Calculations on Ti2Ir3Zn2 (C2/m) with r²SCAN yield a C46 of 26.4 GPa.